| Compound | Space group | System | Method | Result |
|---|---|---|---|---|
| Ru6Cd5P | Immm | at 10 GPa | DFT-PBEsol | magnetic moment 0.00 μB/atom |
| FeCoIn | P63/mmc | - | PBEsol+DMFT | largest lasting moment of a d shell in the paramagnet 2.362 μB; largest instantaneous moment of a d shell 2.618 μB |
| CaZnAs | C2/m | - | DFT-PBEsol | volume 22.0 Å³/atom |
| rhombohedral Pb3CdS4 | R-3m, no. 166 | on the lattice of Pb3CdSe4 | DFT-PBEsol | elastic constant C44 -1.96 GPa |